Zn3AuPdNi (I4/mmm, No. 139), +1.5% biaxial strain in the (110) plane | PET-OMAD-S (machine-learned potential) | elastic strain energy 3.729 meV/atom | average of the two in-plane principal stresses (tension taken as positive) 3.034 GPa
GaAgP2Se6 (P-31c, No. 163), +1% biaxial strain in the (0001) plane | rev-vdW-DF2 | elastic strain energy 1.557 meV/atom | average of the two in-plane principal stresses (tension taken as positive) 1.111 GPa
Ni2YLaGe4 (Amm2, No. 38), +0.75% biaxial strain in the (001) plane | PET-OMAD-S (machine-learned potential) | elastic strain energy 0.567 meV/atom | average of the two in-plane principal stresses (tension taken as positive) 0.790 GPa
alpha-GaAgO2 (R-3m, No. 166), +2.25% biaxial strain in the (0001) plane, other dimensions held | SevenNet-l3i5 (machine-learned potential) | elastic strain energy 10.51 meV/atom | average of the two in-plane principal stresses (tension taken as positive) 5.659 GPa
C16H11ClO (P1, No. 1), +2.25% uniaxial strain along [010], other dimensions held | PET-OMat-S+D3(BJ) (machine-learned potential) | elastic strain energy 0.423 meV/atom | uniaxial stress (tension positive) 0.443 GPa
Ba3SrMg4 (P4/mmm), +3% uniaxial strain along [001] | SevenNet-l3i5 (machine-learned potential) | elastic strain energy 0.976 meV/atom | uniaxial stress (tension positive) 0.240 GPa
Zr5Sb4 (P63/mcm), -2% biaxial strain in the (11-20) plane | PET-OMAD-S (machine-learned potential) | elastic strain energy 11.71 meV/atom | average of the two in-plane principal stresses (tension taken as positive) -4.532 GPa
paraguanajuatite (Bi2Se3), +1% uniaxial strain along [11-20] | r²SCAN+D3(BJ) | elastic strain energy 0.575 meV/atom | uniaxial stress (tension positive) 0.643 GPa
Nb2SrO6 (P-31m, No. 162), -0.8% biaxial strain in the (0001) plane | SevenNet-0 (machine-learned potential) | elastic strain energy 1.309 meV/atom | average of the two in-plane principal stresses (tension taken as positive) -1.743 GPa
AgCuHgGeTe4 (I-4), +1.6% uniaxial strain along [110] | optPBE-vdW | elastic strain energy 0.882 meV/atom | uniaxial stress (tension positive) 0.589 GPa
Sn3MgPbSe2Te3 (Amm2, No. 38), -0.5% biaxial strain in the (001) plane | r²SCAN (remark: doubtful) | elastic strain energy 0.631 meV/atom
TiHf2S4Se2 (Cm, No. 8), +0.5% biaxial strain in the (001) plane | r²SCAN+D3(BJ) | elastic strain energy 0.472 meV/atom | average of the two in-plane principal stresses (tension taken as positive) 0.832 GPa
Cu2Pd3Mg (P-3m1, No. 164), +3% biaxial strain in the (10-10) plane | PET-OMAD-S (machine-learned potential) | elastic strain energy 14.67 meV/atom | average of the two in-plane principal stresses (tension taken as positive) 5.563 GPa
As4Se2S3 (C2/c, No. 15), -3.6% uniaxial strain along [100], other dimensions held | PET-MAD-S 1.6+D3(BJ) (machine-learned potential) | elastic strain energy 6.444 meV/atom | uniaxial stress (tension positive) -2.418 GPa
RhCs3F6 (C2/m, No. 12), +2% uniaxial strain along [010] | GGA-PBEsol | elastic strain energy 0.344 meV/atom | uniaxial stress (tension positive) 0.396 GPa
NiSeO3 (Pnma, No. 62), -4.5% biaxial strain in the (001) plane | MACE-MPA-0 (machine-learned potential) (remark: not the ground state) | elastic strain energy 28.08 meV/atom | average of the two in-plane principal stresses (tension taken as positive) -9.056 GPa